Crystal & Space group & System & Functional & Remark & Substitution energy [eV] \\
\hline
GaAl5As4Sb2 & P1 & Zn substituting for Al (site 3 of 5), 1 in 10 & PBE & doubtful: it includes the strain energy of another functional's geometry & 0.96 \\
calcite-type AlBO3 & R-3c & Zn-on-B substitution, 1 of 8 replaced & WC & doubtful: it includes the strain energy of another functional's geometry & 6.34 \\
NaZnH3 & Pm-3m & Mg substituting for Na, 1 in 8 & PBE & doubtful: it includes the strain energy of another functional's geometry & 0.54 \\
C2NbTa & Pmm2 & P-on-C substitution (next to 2 Nb and 4 Ta), 1 of 16 replaced & SevenNet-0 (machine-learned potential) & - & 0.25 \\
Cd2SSe & Pm & Bi substituting for Se (site 2 of 4), 1 in 8 & SevenNet-0+D3(BJ) (machine-learned potential) & - & 1.75 \\
CdCl2 & - & Br-on-Cl substitution in a sheet, 1 of 24 replaced & PBEsol & - & 0.20 \\
Ga2PAs & C2 & Ge substituting for P (site 3 of 3), 1 in 9 & r2SCAN & doubtful: it includes the strain energy of another functional's geometry & 1.61 \\
CoNi4Si10 & Immm & Ag-on-Ni substitution (site 2 of 2), 1 of 8 replaced & PBE & - & 3.36 \\
InN4Sc2Y & I-4m2 & Sn-on-In substitution, 1 of 4 replaced & PET-MAD-S 1.6 (machine-learned potential) & - & 0.38 \\
Au3Cu & P4/mmm & Cd-on-Cu substitution, 1 of 8 replaced & PBEsol & - & -0.02 \\
NiSi2 & Fm-3m & Ge substituting for Si, 1 in 16 & SevenNet-0 (machine-learned potential) & - & 0.27 \\
rhombohedral Br3CsGe & - & Bi-on-Ge substitution, 1 of 7 replaced & r2SCAN & doubtful: it includes the strain energy of another functional's geometry & 0.97 \\